First-principles data

Formula, Symmetry, Case, Functional, Density of states N(E) averaged over approximately E_F ± 0.2 eV [states/eV per atom]
Sc4CNO2(100) slab, I4/mmm, 11.2 Å thick layer, DFT-PBEsol, 0.160
Ta5W2, R-3m, -, DFT-HSE06, 0.716